First-principles data

Q: What does HSE06 give for triclinic NbOBr2 (#2)?
A: The computed band gap is 1.7 eV.

Q: What does DD-RSH-CAM with spin-orbit coupling give for orthorhombic GaOCl (#29)?
A: The computed band gap is 6.5 eV.

Task: estimate the r2SCAN+rVV10 result for orthorhombic SrV2O6 (#31).
Answer: computed band gap 3.3 eV

Q: What does r2SCANh give for monoclinic CuPdF4 (#9)?
A: The computed band gap is 2.2 eV.

Task: estimate the PBE result for tetragonal TiFe5Si2 (#141).
Answer: computed band gap 0.0 eV

Task: estimate the HSE06 result for monoclinic LiHB2O4 (#7).
Answer: computed band gap 8.7 eV

Task: estimate the HSE06 result for rhombohedral HoLuS3 (#146) (remark: 4f levels left out).
Answer: computed band gap 3.0 eV

Task: estimate the r²SCAN result for orthorhombic K2PtP2 (#63).
Answer: computed band gap 0.8 eV

Q: What does HSE06 give for PbS (Pnma)?
A: The computed band gap is 1.4 eV.
Experimentally, PbS (phase not stated) has a band gap of 0.41 eV (bulk value).

Task: estimate the PBE result for rhombohedral AgSbCl6 (#148).
Answer: computed band gap 0.8 eV

Task: estimate the HSE06 result for monoclinic Os3Sb2As4 (#14).
Answer: computed band gap 1.1 eV

Task: estimate the r2SCAN+U+rVV10 result for triclinic Fe3Cl7 (#1).
Answer: computed band gap 1.1 eV

Task: estimate the GW (G0W0@r2SCAN) result for double perovskite Ba2MgWO6 (Fm-3m) (start: r²SCAN).
Answer: computed band gap 4.8 eV

Task: estimate the r2SCAN+U result for cubic perovskite TlNiF3 (Pm-3m).
Answer: computed band gap 3.5 eV

Task: estimate the HSE06 result for cubic TlZnF3 (#221).
Answer: computed band gap 5.1 eV

Task: estimate the r²SCAN result for rhombohedral Li5Pt3 (#166).
Answer: computed band gap 0.0 eV